When Ni$_{4}$B$_{9}$N$_{9}$Br$_{8}$ (space group P3m1, trigonal) is calculated with hybrid DFT (HSE06), the calculated direct gap E$_{g}$^dir is 2.98 eV.
We ran hybrid DFT (HSE06) on Ag$_{2}$SiO$_{3}$ (space group P2$_{1}$2$_{1}$2$_{1}$, orthorhombic) and found that its calculated direct gap E$_{g}$^dir is 2.03 eV.